Calculated properties

rhenium grain-boundary diffusion along the CSL Σ5 (210)[001] symmetric tilt boundary in face-centred cubic iridium was studied in r2SCAN (remark: this method missed its lab check), where its activation energy for migration of the Re–vacancy pair on Ir sites along [001] equals 2.03 eV, its activation energy for migration of the Re–vacancy pair on Ir sites along [1-20] equals 2.07 eV, its Re interstitial/interstitialcy migration energy, [001] direction equals 1.60 eV and its Re interstitial/interstitialcy migration energy, [1-20] direction equals 1.82 eV.